Calculated properties

Hf₉TaNb₂O₃ (P3̄m1)
functional: SevenNet-l3i5 (machine-learned potential)
remark: doubtful: the cell and its end members may not have kept one structure
ΔE_mix vs. Pm3̄m Hf₃NbO and Pm3̄m Hf₃TaO: -0.111 meV/atom